First-principles data

At the rev-vdW-DF2 level, adsorbed SiH on the (211) surface of rhodium (in-plane cell area 1.07 nm²) shows a work function for an areal density of 0.9 adsorbates per nm² of 5.14 eV, a mean Bader partial charge summed over each adsorbate, at 0.9 adsorbates per square nanometer of 0.65 e, a work function for an areal density of 3.7 adsorbates per nm² of 5.10 eV, a mean Bader partial charge summed over each adsorbate, at 3.7 adsorbates per square nanometer of 0.66 e, a work function for an areal density of 5.6 adsorbates per nm² of 5.04 eV and a mean Bader partial charge summed over each adsorbate, at 5.6 adsorbates per square nanometer of 0.67 e.

According to PBEsol, rutile TiO2 ((110) film strained 25% of the way to the lattice of RuO2, space group Cmm2) (remark: not checked against measurements; its symmetry isn't settled) has a strain energy relative to the unstrained cell of 6.5 meV per formula unit, a mean biaxial stress (negative if compressive) of 1.5 GPa, an in-plane epitaxial strain applied through basal lattice constant a (positive for tension) of -0.69 % and an in-plane epitaxial strain applied through c (positive for tension) of 1.31 %.

According to PBEsol, La-doped anatase TiO₂ with 1 La on the Ti sublattice and 1 H at interstitial sites per 8 f.u. (most stable of the configurations tested, unstressed, P1 space group, axes in the ideal anatase setting with a ≤ b) (remark: not checked against measurements; includes local shifts around the defects) has an average a-axis polar displacement of titanium atoms of 0.039 Å, a mean polar off-centring of titanium along the b axis of 0.029 Å and an average c-axis polar displacement of titanium atoms of 0.054 Å.

According to r2SCAN ΔSCF on r2SCAN+rVV10 geometries, an N atom (in C9H17HfN2O3; bonded to 2 C and Hf, and to Hf of the surface; one of 2 alike) of the adsorbed product of the step O-Hf(C5H5)(NMe2)2* + O3 → O-Hf(NMe2)2(C5H5O3)* (earlier: HfCp(NMe2)3 binds at O-H and loses NMe2 as HNMe2) on OH-terminated m-HfO₂(-111) (terminal OH: 2.3 nm⁻², bridging OH: 2.3 nm⁻²) (surface coverage 0.76 nm⁻²) (remark: not checked against measurements; the product may have lower forms) has a shift in N 1s core-electron binding energy (CEBE) from N coordinated to 2 C and one Hf in an isolated HfCp(NMe2)3 molecule of 0.07 eV, an initial-state contribution to the N 1s core-level shift relative to N bonded to 2 C and Hf in gas-phase HfCp(NMe2)3 of 1.10 eV and a core-hole screening contribution to the N 1s BE shift (referenced to N with 2 C and one Hf as bonded neighbors in HfCp(NMe2)3 vapor) of -1.03 eV.

At the r2SCAN + defect scattering theory level, a nitrogen interstitial defect in pentatungsten trisilicide (I4/mcm, No. 140) (remark: not checked against measurements; spin-orbit coupling would change it) shows an orientationally averaged specific residual resistivity (dilute limit) of 39.9 μΩ cm per at.%, a specific residual resistivity along the a axis (dilute limit) of 38.8 μΩ cm per at.% and a specific residual resistivity along the c axis (dilute limit) of 42.1 μΩ cm per at.%.

According to PBEsol ΔSCF on r2SCAN geometries, an oxygen–carbon defect pair (Oᵢ–C_Si) in quartz (silicon dioxide) (P3₂21, No. 154) (charge 0, atom: C with 4 O at 1.38 to 1.41 Å, part of the defect) (remark: such values missed their lab check) has a C 1s core-level binding energy shift relative to substitutional C on the Si site in charge state 0 of -0.51 eV.

At the r2SCAN+rVV10 level, the reaction N-H* + Hf(NEtMe)4 → N-Hf(NEtMe)3* + HNEtMe (Hf(NEtMe)4 = tetrakis(ethylmethylamido)hafnium) on amorphous Si2N2O with 1.7 NH2, 3.4 OH and 3.4 NH per nm² (1.18 nm² cell) (remark: not checked against measurements; its edge-sharing tetrahedra may be unusually reactive; one patch of a glass that a learned potential made; the gaseous product is hardly bound there; the slab has a lower form) shows an energy of the adsorbed products relative to the separated reactants of -1.11 eV.

According to PBE0-D3(BJ)//ωB97X-D3(BJ), the gas-phase ion-pair formation e⁻ + IrH2Cl → IrHCl⁺ + H⁻ + e⁻ (remark: not checked against measurements) has a 0 K thermochemical threshold energy of 11.41 eV.

According to r2SCAN, an O atom (bonded to 1 Ga and 2 Zn; 3.61 Å from the defect) at an O vacancy (charge 0; the missing O was bonded to 1 In and 2 Ga; nearest metals Ga at 1.5 Å, In at 1.7 Å, Ga at 2.5 Å, Zn at 3.3 Å and In at 3.4 Å) in a-InGaZnO₄ at a low density of 5.53 g/cm³ (remark: not checked against measurements; a learned potential made the glass; with the core hole its sign may differ) has an O 1s binding energy shift in the initial-state approximation, relative to the O mean in the pristine film of -0.41 eV and a ΔEB(O 1s, initial state) with respect to the same site in the defect-free cell of -0.23 eV.

At the scalar-relativistic r2SCAN level, an isolated pair of neutral Ne and Y atoms (lowest electronic state found, spin-unrestricted) shows a 2M_S at R = 1.1 Å of 1, a 2M_S at R = 1.2 Å of 1, a 2M_S at R = 1.3 Å of 1, a 2M_S at R = 1.4 Å of 1, a 2M_S at R = 1.5 Å of 1 and a 2M_S at R = 1.6 Å of 1.

At the transition-state theory on ωB97M(2)//PBE0-D3(BJ) level, the gas-phase reaction Hf(iPr)Cl3 → HfHCl3 + propene (remark: not checked against measurements) shows a log10 k∞ (s⁻¹) at 200 °C of -1.7, a log10 k∞ (s⁻¹) at 300 °C of 0.8 and a log10 k∞ (s⁻¹) at 400 °C of 2.7.

At the r2SCAN+rVV10 level, the reaction Ru(dmbd)(CO)3 → C9H9O3Ru* + H* (by C-H scission; Ru(dmbd)(CO)3 = tricarbonyl(2,3-dimethylbutadiene)ruthenium) on clean Ru(0001) (A = 1.01 nm² per cell) (remark: this method missed its lab check on barriers) shows a barrier height measured from the adsorbed state of 0.29 eV and a TS energy relative to separated reactants of -3.85 eV.

According to PBEsol, the band of the N-H stretch of NH bonded to three Ga (one mode per cell) at the reacting site after the step H2O(g) → OH* + H* (at two bonded surface atoms (bare Ga and bare N)) on clean GaN(10-10) (in-plane cell area of 1.3 nm²) (remark: the product may have lower forms) has a harmonic frequency of 3355 cm^-1.

According to r2SCAN, polar orthorhombic HfO₂ (space group 29) with cation-site Bi at 6.25% and compensating O vacancies on 1.56% of the O sublattice (zero stress, one Hf₃₀Bi₂O₆₃ SQS supercell, best unconstrained minimum-energy path found for switching 32 f.u.) (remark: not checked against measurements) has a polarisation switching barrier of 56.8 meV per formula unit.

At the RPBE//rev-vdW-DF2 level, the reaction HCN* → CH* + N* on Si-terminated ZrSi2(021) (axes c < a < b) shows an Ea from the adsorbed reactant of 1.18 eV and an Ea,app (from the gas-phase reactant) of 0.23 eV.

According to transition-state theory on ωB97M-V//r2SCAN+rVV10, the reaction Mo(CO)6 → MoC6O6(NH2)* (in which the surface's Si-N bond parts, with what it took from the surface in brackets) at a full inhibitor layer of HCOOH (bound by HCOOH + NH2* → CHO2* + NH3; 4.3 per nm²) on a-Si₃N₄ with 4.3 NH₂/nm² and 4.3 NH/nm² (1.16 nm² periodic slab, gas held at 10 Pa) (remark: not checked against measurements; its edge-sharing tetrahedra may be unusually reactive; one patch of a glass that a learned potential made; the slab has a lower form; with estimated vibrations) has a common logarithm of the forward reaction rate coefficient (per second, from the adsorbed state) at 250 °C of -4.7.